Simulation summary

Task: estimate the harmonic transition-state theory on RPBE//rev-vdW-DF2 result for the reaction Si3H8* + Cl* → SiH3SiH2SiH2* + HCl* on Ru/Si-terminated CsCl-type RuSi(110) precovered with 7.2 Cl per nm² (cell cross-section 0.97 nm^2) (remark: the surface itself rearranges; the layer rearranges into a higher form than its reference, and a lower one may exist; it may split as it lands; the barrier may be too high, as the path starts above the reactants' lowest state; the barrier may be too low, as DFT didn't follow the whole path).
Answer: log10(kf/s⁻¹) at 200 °C, per site at unit coverages -9.2, log10(kf/s⁻¹) at 300 °C, per site at unit coverages -5.1 and log10(kf/s⁻¹) at 400 °C, per site at unit coverages -2.3

Q: What does harmonic transition-state theory on RPBE//rev-vdW-DF2 give for dissociation of adsorbed SiH3CH3 into adsorbed CH3 and SiH3 on the (110) surface of tetragonal MoSi2, Mo/Si-terminated?
A: The base-10 logarithm of the forward reaction rate constant in s⁻¹ at 200 °C is -1.1, the base-10 logarithm of the forward reaction rate constant in s⁻¹ at 300 °C is 1.2, the base-10 logarithm of the forward reaction rate constant in s⁻¹ at 400 °C is 2.7, the log10 of the backward rate constant in site⁻¹ s⁻¹ at 300 °C and unit coverages is 7.4 and the log10 of the reactive uptake coefficient per gas-surface collision at T = 300 °C is -10.1.

Task: estimate the harmonic transition-state theory on RPBE//rev-vdW-DF2 result for the reaction Ir(CH2CHCHCH2)(Cp)* → Ir(cyclo[CCHCHCHCH])(CH2CHCHCH2)* + H* on Ir(211) precovered with 7.7 NH per nm² (cell cross-section 1.82 nm^2) (remark: may be too fast, as any rise to the separated fragments isn't counted; the reactant is unbound in this method, so this means little).
Answer: base-10 logarithm of the forward reaction rate constant in s⁻¹ at 200 °C -0.6, base-10 logarithm of the forward reaction rate constant in s⁻¹ at 300 °C 1.7 and base-10 logarithm of the forward reaction rate constant in s⁻¹ at 400 °C 3.4

Task: estimate the harmonic transition-state theory on optB88-vdW//rev-vdW-DF2 result for the elementary step H2* → 2 H* on the Si termination of tetragonal WSi2(112) at a precoverage of 9.6 H nm⁻² (cell cross-section 1.24 nm^2) (remark: the same calculation in rev-vdW-DF2 missed its lab check on clean surfaces' barriers).
Answer: base-10 logarithm of the forward reaction rate constant in s⁻¹ at 200 °C -5.2, base-10 logarithm of the forward reaction rate constant in s⁻¹ at 300 °C -2.8, base-10 logarithm of the forward reaction rate constant in s⁻¹ at 400 °C -1.0 and log10 γ (reaction probability per gas-phase collision with the surface, no blocking by the layer, 300 °C) -13.6